DFT results

Formula	Symmetry	Case	Method	Work function [eV]
LaTaSi3	P63/mmc	(11-20) surface, 6.2 Å film	r2SCAN+SOC	4.5